We ran OFR2 on orthorhombic PbSi5 (Fmm2) (uniaxial strain ε = -3% along [100]) and found that its density of states within about 0.4 eV of the Fermi level is 0.155 states/eV per atom.